First-principles data

tetragonal barium peroxide (I4/mmm) / vdW-DF3-opt2 / computed maximum gap around the Fermi energy: 2.292 eV / computed gap between the highest occupied and lowest unoccupied levels: 2.292 eV
Cl6CrNaTl2 (P-3m1) / r2SCAN / mean atomic volume: 28.3 Å³ per atom
(110)-oriented CsH2KPd surface (I4mm), 9.0 Å film / HSEsol / computed energy band gap: 1.87 eV
Al2TaTi (P4/mmm) / r2SCAN / a: 3.986 Å / lattice parameter c: 4.079 Å
Ge2SiSn (C222), Pb_Si center (site 2 of 2), 8.33% Pb / DD-RSH-CAM (remark: doubtful: the k-mesh, or the interpolation on it, may be too coarse) / computed maximum gap around the Fermi energy: 0.716 eV / computed gap between the highest occupied and lowest unoccupied levels: 0.716 eV
(11-20)-oriented Li4N2Zn surface (R-3m), 3.6 Å film / PBEsol / electron affinity: 2.17 eV
Ge6PbSi (I-4) / r2SCAN / heat of formation: 0.10 eV/atom
Ti5Cu2Al3 (P-1), neutral Cu-on-Ti antisite (next to 8 Al and 4 Ti), 30-atom cell / HSEsol / density of states within about 0.4 eV of the Fermi energy: 0.622 states/eV per atom
ScFe2GeC (Cmcm) / r2SCAN / density of states within about 0.4 eV of the Fermi energy: 0.518 states/eV per atom / spin polarization near the Fermi level: -5.45 % / Voigt–Reuss–Hill shear modulus: 70.48 GPa / modulus of elasticity (Hill average): 185.2 GPa / largest single-site spin moment (m_max): 1.127 μ_B / ν (Hill average): 0.314
Sr2MgS3 (P-3m1), neutral Mg vacancy, 24-atom cell, from the pure elements / r2SCAN / E_f: 6.27 eV
(110)-oriented Ga5PtRh4 surface (P4/mmm), 4.1 Å film / r2SCAN / ⟨d_NN⟩: 2.598 Å / z_max − z_min of the slab's atomic positions: 2.276 Å / shortest nearest-neighbor distance: 2.581 Å
La4NS3Cl3 (P63mc), Ge substituting for N, 1 in 4 / HSE06 / computed maximum gap around the Fermi energy: 1.313 eV / computed gap between the highest occupied and lowest unoccupied levels: 0.633 eV / total spin magnetic moment of the cell: 1 μ_B / largest single-site spin moment (m_max): 0.299 μ_B